RPBE//rev-vdW-DF2 predicts that NH* + O* → OH* + N* on Ru(0001) (remark: not checked against measurements) has a reaction energy (each species adsorbed separately) of 0.51 eV.